{"compound": "MgCuSn", "space_group": "F-43m", "system": "Cd substituting for Mg, 1 in 8", "method": "LAK", "remark": "doubtful: it includes the strain energy of another functional's geometry", "substitution energy E_sub [eV]": 0.57}